Calculated properties

* Ni₂Al₅Ge (101) surface (No. 11), ISPIN = 1: DFT-r2SCAN surface energy σ 1.2 J/m^2
* Ca₄Cu₃Ga (011) surface (No. 26), different surface termination: DFT-r2SCAN surface energy σ 0.7 J/m^2
* CdPd₇BrF₁₅ (011̄5) surface (No. 146): DFT-r2SCAN (remark: perhaps lowered by a distortion) surface energy σ 0.7 J/m^2
* B₂SO₆ (011) surface (No. 14): r2SCAN+rVV10 surface energy σ 0.3 J/m^2
* BaMg₂Bi₂ (011̄2) surface (No. 164): r2SCAN+rVV10 surface energy σ 0.6 J/m^2
* LiCaAlN₂ (101) surface (No. 10): DFT-r2SCAN (remark: may be polar) surface energy σ 1.5 J/m^2
* Ge₂MoO₆ (320) surface (No. 14): r2SCAN+U surface energy σ 1.2 J/m^2
* V₂Re (011̄1) surface (No. 164): DFT-r2SCAN surface energy σ 3.5 J/m^2
* niobium diarsenide (NbAs₂) (No. 12), (401̄)-oriented surface: DFT-r2SCAN surface energy σ 1.4 J/m^2
* TlBi7In3IrTa4O28 (P1), (011) surface: DFT-r2SCAN (remark: may be polar) surface energy σ 0.8 J/m^2
* CuBe3 (R3m), (11-20) surface: DFT-r2SCAN surface energy σ 2.4 J/m^2
* Hg₂CdSeS₂ (130) surface (No. 44): DFT-r2SCAN surface energy σ 0.3 J/m^2
* PbSb2O6-type strontium metaantimonate (0001) surface: r2SCAN+rVV10 surface energy σ 1.1 J/m^2
* BaCaGa₄O₈ (310) surface (No. 44): DFT-r2SCAN surface energy σ 1.2 J/m^2
* Ca₂₄Sn₃XeO₃₂ (001) surface (No. 123): DFT-r2SCAN surface energy σ 0.6 J/m^2
* MgBePtO₄ (100) surface (No. 62): DFT-r2SCAN surface energy σ 1.4 J/m^2
* Cs₂SrF₄ (021) surface (No. 55): r2SCAN+rVV10 surface energy σ 0.4 J/m^2
* Ca₇Ta₁₆TeO₄₈ (001) surface (No. 121): DFT-r2SCAN (remark: may be polar) surface energy σ 1.1 J/m^2
* Na2Sc6S9 (P-31m), (0001) surface: DFT-r2SCAN surface energy σ 0.4 J/m^2
* Fe₁₅Rh₈B₆ (111) surface (No. 225): DFT-r2SCAN surface energy σ 2.2 J/m^2
* Ba2PtAu2 (Cmce), (101) surface: DFT-r2SCAN surface energy σ 0.6 J/m^2
* ordered Mg₀.₅Hg₀.₅Te (101̄1) surface (No. 166): r2SCAN+rVV10 surface energy σ 0.3 J/m^2
* scandium disilicate (Sc₂Si₂O₇) (No. 96), (001)-oriented surface: DFT-r2SCAN surface energy σ 1.3 J/m^2
* NaBa4Cu3S4F4 (P-42m), (101) surface: DFT-r2SCAN surface energy σ 0.5 J/m^2
* Zn₃P₂S₈ (210) surface (No. 118): DFT-r2SCAN (remark: may be polar) surface energy σ 0.4 J/m^2
* ordered Mg₀.₅Zn₀.₅Se (100) surface (No. 115): DFT-r2SCAN surface energy σ 0.5 J/m^2
* Ni₉Rh₂O₁₂ (111) surface (No. 12): r2SCAN+U surface energy σ 1.8 J/m^2
* Mo₁₃C₁₀ (001) surface (No. 44): DFT-PBEsol surface energy σ 1.6 J/m^2
* Mn6AlSi (P4/mmm), (112) surface: DFT-r2SCAN surface energy σ 1.8 J/m^2
* epsilon-Fe2N-type divanadium carbide (112̄2) surface: DFT-r2SCAN surface energy σ 3.2 J/m^2
* Ti₂Pt₃B₆ (0001) surface (No. 166): DFT-r2SCAN surface energy σ 1.6 J/m^2
* CaBiZnVO6 (P21), (001) surface: DFT-r2SCAN (remark: may be polar) surface energy σ 1.1 J/m^2